{"formula": "K3NaTeSeO6", "sg": "P3", "xc": "PBEsol", "incompressibility [GPa]": 28}
{"formula": "TiPdPt2Si3Ge", "sg": "Pm", "xc": "PET-OMAD-S (machine-learned potential)", "incompressibility [GPa]": 156}
{"formula": "YNbO4", "sg": "P2/c", "xc": "MACE-MPA-0 (machine-learned potential)", "incompressibility [GPa]": 143}
{"formula": "ZrPtSi2", "sg": "Pmn2_1", "xc": "PBE", "incompressibility [GPa]": 159}
{"formula": "TaNb4N5", "sg": "P-6m2", "xc": "PET-OMAD-S (machine-learned potential)", "incompressibility [GPa]": 300}
{"formula": "Ni2GeSi", "sg": "Pmc2_1", "xc": "PET-OMat-S (machine-learned potential)", "incompressibility [GPa]": 148}
{"formula": "Bi4SeS3I4", "sg": "Pm", "xc": "PET-MAD-S 1.6 (machine-learned potential)", "incompressibility [GPa]": 15}
{"formula": "Mg2CdZn3O6", "sg": "P31m", "xc": "r²SCAN+D3(BJ)-ATM", "incompressibility [GPa]": 135}
{"formula": "AlAs", "experiment": "bulk modulus 74 GPa (zincblende)", "xc": "PBE+D3", "incompressibility [GPa]": 70}
{"formula": "InGa4Al3Sb8", "sg": "Pm", "xc": "PET-OMat-S (machine-learned potential)", "incompressibility [GPa]": 44}
{"formula": "Fe3Ni4", "sg": "R3m", "xc": "SevenNet-l3i5 (machine-learned potential)", "incompressibility [GPa]": 116}
{"formula": "In3P2As", "sg": "Imm2", "xc": "PBEsol", "incompressibility [GPa]": 63}
{"formula": "Hf2ZrTiN4", "sg": "P2/m", "xc": "PET-OMat-S (machine-learned potential)", "incompressibility [GPa]": 244}
{"formula": "Hf2Ti4C3N3", "sg": "Cm", "xc": "PET-OMat-S (machine-learned potential)", "incompressibility [GPa]": 249}
{"formula": "KTlTiF6", "sg": "P3m1", "xc": "PBEsol", "incompressibility [GPa]": 30}
{"formula": "SnPb5O8", "sg": "P42212", "xc": "MACE-MPA-0 (machine-learned potential)", "incompressibility [GPa]": 45}
{"formula": "La2CdSnO6", "sg": "P21/c", "xc": "MACE-MPA-0+D3(BJ) (machine-learned potential)", "incompressibility [GPa]": 130}
{"formula": "Ta2TiGe2Si4", "sg": "C222", "xc": "SevenNet-l3i5 (machine-learned potential)", "incompressibility [GPa]": 146}
{"formula": "RuCoAl", "sg": "I4mm", "xc": "PBEsol", "incompressibility [GPa]": 214}
{"formula": "Ba4ZrTiSn2O12", "sg": "I4/mmm", "xc": "MACE-MPA-0+D3(BJ) (machine-learned potential)", "incompressibility [GPa]": 147}
{"formula": "B1 CaSe", "experiment": "bulk modulus 51 GPa", "xc": "PBEsol", "incompressibility [GPa]": 53}
{"formula": "Mg2GeSiN4", "sg": "P2_1", "xc": "MACE-MPA-0 (machine-learned potential)", "incompressibility [GPa]": 155}
{"formula": "Na3LiH4", "sg": "Pm-3m", "xc": "PBEsol", "incompressibility [GPa]": 27}
{"formula": "ZnNi3TiSiO8", "sg": "R3m", "xc": "rigid-ion Morse (force field)", "incompressibility [GPa]": 178}